Simulation summary

formula & space group & case & functional & remark & electron effective mass [electron masses] \\
\hline
CaLi4As2 & C2/m & on the lattice of CaLi4P2 & DFT-HSE06 & - & 0.38 \\
K2LiGaF6 & Fm-3m & at 10 GPa & GLLB-SC & - & 0.86 \\
Al4P3As & R3m & on the lattice of Ga4P3As & DFT (LDA) & - & 0.31 \\
ordered Sn0.1Ge0.3Si0.6 & I-4m2 & - & DFT-PBEsol & doubtful: the gap is so narrow that the bands may be inverted & 0.27 \\